Simulation summary

DFT-LDA predicts that a 2D slab of SnPtSe₄ (-1% equibiaxial in-plane strain) has a theoretical smallest direct gap of 1.187 eV.
PET-OMAD-S (machine-learned potential) predicts that TiTaAl₄ (Amm2) (biaxially strained by +1% in the (010) plane) has a volume of 15.8 Å³ per atom.
DFT (PBE) predicts that Nb₉Ni₄Ge (I4/mcm) has a largest spin moment on one atom of 0.000 μB.
DFT (PBE) gives TaTi₃O₈ (C222) a volume of 12.1 Å³ per atom.